Calculated properties

When Li2MgCdBi2 (P-4m2) is calculated with SG4, the calculated band gap is 0.0 eV. We ran r2SCAN+D3(BJ)-ATM on β-MoGe2 (I4/mmm) (+3% shear strain between [001] and [100]) and found that its calculated band gap is 0.0 eV. Experiment gives unstrained MoGe2 (phase not stated) a band gap of 0 eV (metallic, no gap). When Hf2Ga (No. 140) is calculated with HSE12+SOC, the calculated band gap is 0.0 eV. Experimentally, it has a band gap of 0 eV (C16 (Al2Cu type), a metal, no gap). We ran HSE06 hybrid DFT on Zn2GeO4 (I-42m) and found that its calculated band gap is 4.0 eV. Experiment gives Zn2GeO4 (R-3) a band gap of 4.68 eV. When PbZn3S4 (No. 215) is calculated with WC, the calculated band gap is 0.6 eV. We ran DD-r2SCANH on BTeF (Amm2) and found that its calculated band gap is 3.0 eV. When ordered AlP0.4As0.6 (No. 8) is calculated with AM05, the calculated band gap is 1.4 eV. We ran WC on Co2NiGe2 (No. 160) (under an applied pressure of 4 GPa) and found that its calculated band gap is 0.0 eV. When NaCaSeCl (R3m) (on the lattice of NaSrSeCl) is calculated with DFT-LDA, the calculated band gap is 2.6 eV. When In2AlGa2P4As (No. 8) is calculated with DFT (PBEsol), the calculated band gap is 1.0 eV. We ran HSE06 hybrid DFT on Pd9InSn2 (No. 164) and found that its calculated band gap is 0.0 eV. When ZnSe (Cmc21) is calculated with HSE06 hybrid DFT, the calculated band gap is 2.5 eV. Measurements on ZnSe (cubic, F-43m) find a band gap of 2.67 eV (300 K). We ran DFT (PBEsol) on ε-Fe2N-type V2C and found that its calculated band gap is 0.0 eV. In the lab, VC0.5 (alloy, orthorhombic, Pbcn) shows a band gap of 0 eV (a metal, no gap). We ran r2SCAN meta-GGA on Mg3BN3 (No. 123) ((001) in-plane biaxial strain of +2%) and found that its calculated band gap is 0.4 eV. We ran evGW0@r2SCAN on BaCu2HfS4 (No. 23) (uniaxial strain ε = +1.2% along [100]) and found that its calculated band gap is 2.3 eV. When In3Te4 (R-3m) (+0.5% biaxial strain in the (0001) plane) is calculated with HISS, the calculated band gap is 0.0 eV.